{"formula": "CH3CH(CH3)OH* dissociating to CH3C(CH3)OH* + H* on Ru(0001) at 1.9 chd/nm²", "case": "1.59 nm² cell, chd: 1,3-cyclohexadiene", "xc": "r²SCAN+rVV10//rev-vdW-DF2", "remark": "the same calculation in rev-vdW-DF2 missed its lab check on clean surfaces' barriers; the clean surface's cell may differ in width", "transition-state energy relative to that on the clean surface, both referenced to the gas phase [eV]": 0.32}
{"formula": "H2(ads) → 2 H(ads) on Ir(111) covered with 7.8 NH nm⁻²", "case": "1.03 nm² cell", "xc": "optB88-vdW//rev-vdW-DF2", "remark": "the same calculation in rev-vdW-DF2 missed its lab check on clean surfaces' barriers; the layer has a lower arrangement that the search missed; the barrier may be too high, as the path starts above the reactants' lowest state; counts from the reactant's rearranged layer; the top may be too high, as its layer is in a higher form than the reactant's; the saddle is mainly another motion than the bond's breaking; the clean surface's value is doubtful", "transition-state energy relative to that on the clean surface, both referenced to the gas phase [eV]": 0.54}
{"formula": "reaction Rh(acac)(cod)* → Rh(cyclo[CCH2CH2CHCHCH2CH2CH])(acac)* + H* on Rh(211) precovered with 11.2 B per nm²", "case": "1.78 nm² cell, acac: acetylacetonate, cod: 1,5-cyclooctadiene", "xc": "RPBE//rev-vdW-DF2", "remark": "the clean surface was searched harder than the layer; it binds differently on the clean surface", "transition-state energy relative to that on the clean surface, both referenced to the gas phase [eV]": 1.04}
{"formula": "the reaction H2O* → OH* + H* on Mo(321) precovered with 3.0 (CH3)3CN per nm²", "case": "1.67 nm² cell", "xc": "RPBE//rev-vdW-DF2", "remark": "the layer has a lower arrangement that the search missed; counts from the reactant's rearranged layer; the top may be too high, as its layer is in a higher form than the reactant's; the search may have missed a lower arrangement of the layer; the clean surface's cell may differ in width", "transition-state energy relative to that on the clean surface, both referenced to the gas phase [eV]": 0.51}